Crystal & Space group & Case & Method & Computed bandgap [eV] \\
\hline
WIr4 & I4/m & at the lattice parameters of WPt4 & GGA-PBEsol & 0.00 \\